Simulation summary

compound	space group	case	method	remark	valence band maximum below the vacuum level [eV]
KCaBrI2	P21/m	(010) surface, 9.2 Å film	HISS+SOC	-	6.90
LiO2Cl	-	S_Cl center in a sheet, 1 out of 8	LDA	doubtful	3.62
(110)-oriented gallium arsenate surface	No. 20	film thickness 5.0 Å	HSE06	-	9.53
(001)-oriented ZrKF5 surface	No. 71	film thickness 9.1 Å	r2SCAN	-	9.92
SbSeCl	No. 12	2D sheet, 2-layer	r²SCAN+D3(BJ)	-	6.14
chromium silicon telluride	No. 148	2D sheet, 1-layer slab	rev-vdW-DF2	-	5.13
(010)-oriented ordered Sc0.25In0.25Al0.5N surface	No. 12	film thickness 6.1 Å	PBEsol	-	4.34
Cd3Zn2S3Te2	I-4m2	(100) surface, 8.4 Å film	r2SCAN	-	5.38